crystal; symmetry; case; method; remark; relative energy vs. C222 ordering [meV per atom]
HfGeSi2O8; P1; -; revPBE; doubtful: it includes the strain energy of another functional's geometry; -100.7
ordered Hf0.25Ti0.75O2; P2/c; P2/c order with 25% unlike pairs; SevenNet-0+D3(BJ) (machine-learned potential); -; -2.655
SnHf3O8; P-1; -; r2SCAN; -; -2.302
GaAl2P3; C2221; -; GFN1-xTB (tight binding); -; -0.969
GaAlAs2; C2; -; SCAN; doubtful: it includes the strain energy of another functional's geometry; -0.479
PbSi2Ge3; C222_1; -; PET-MAD-S 1.6 (machine-learned potential); -; -15.90
ZrGe3O8; P2/c; P2/c order with 50% unlike pairs; PBE; doubtful: it includes the strain energy of another functional's geometry; 4.032
Au3PdSr2Ge4; I2_12_12_1; -; LAK; doubtful: it includes the strain energy of another functional's geometry; 0.671
In3P2As; I-4m2; -; PET-OMat-S (machine-learned potential); -; 0.198
Cd2SeTe; C2; -; PET-OMAD-S (machine-learned potential); -; 2.142